According to revPBE, Ge_Al (site 1 of 2) in ordered Ga0.2Al0.8P (Cm) (site fraction 1/12) (remark: doubtful: it includes the strain energy of another functional's geometry) has a substitutional energy of 2.12 eV.
At the GGA-PBE level, N_C (next to 3 Si and 1 Ta) in TaSiC2 (R3m) (site fraction 1/14) shows a length of lattice vector a of 3.192 Å, a c of 16.77 Å, a doped-site bond distance d_avg, averaged over the 4 nearest neighbours of 1.991 Å and an atomic volume change ΔΩ/Ω_0 of -0.787 %.
According to DFT-LDA, an atomically thin sheet of ordered ZrSe1.5S0.5 (Cm) (1-layer slab) has a CBM depth below vacuum of 5.46 eV.
According to MACE-MPA-0 (machine-learned potential), CoNi2Si6(10-10) (P-3m1) (film 13.1 angstroms in thickness) has a surface energy per unit area of 1.43 J m-2.
According to HSE06@PBE, zinc-blende BeTe(1 1 0) (film 5.9 angstroms in thickness) has a calculated band gap of 1.82 eV. As measured, bulk BeTe (F-43m) has a band gap of 2.8 eV (indirect).
According to GGA-PBE, PtNiGa2(1 1 0) (P4/mmm) (film 8.5 angstroms in thickness) (remark: doubtful: it includes the strain energy of another functional's geometry) has a surface energy per unit area of 0.62 J m-2.
At the GGA-PBEsol level, NiFe(11-20) (P-6m2) (film 4.9 angstroms in thickness) shows a surface energy per unit area of 2.61 J m-2.
At the PET-OMat-S (machine-learned potential) level, SnSi4C5 (P3m1) shows a formation energy from the elements of 0.06 eV/atom.